Computed values

## amorphous SiO2 with 4.1 OH per nm², etch step (*O)3SiCl + Cl2(g) → (*O)2SiCl2 + *OCl (Cl2 breaking the Si-O back bond), at the Si that starts bonded to O at 1.61, O at 1.63, O at 1.64 and Cl at 2.01 Å, whose 1.64 Å bond breaks, 1.45 nm² cell
HSE06-D3(BJ)//r²SCAN+rVV10 with a CCSD(T) cluster correction results
remark: r2SCAN+rVV10 missed its lab check on barriers; a lower path may exist; one patch of a glass that a learned potential made; one site of one small amorphous model; the surface is metastable, as it has a lower form
activation barrier relative to the adsorbed reactants: 3.56 eV
E(TS) − E(separated reactants): 3.07 eV
reverse activation energy: 2.66 eV
effective activation energy Ea,eff (greatest rise from any state to any later state): 3.56 eV

## O_i in a-InGaZnO4 (quench rate 270 K/ps), at a site where it rests at charge 0 as a peroxide ion, with O bonded to Zn at 2.00 Å, In at 2.07 Å, Ga at 2.30 Å, and O bonded to Ga at 1.95 Å, In at 2.31 Å, In at 2.56 Å, Fermi level at the conduction band minimum, against ½O2
HISS results
remark: a learned potential made the glass; not checked against measurements, and a related check on crystals missed; one site in one model; includes a lasting rearrangement of the glass
formation energy in charge state -2: -1.57 eV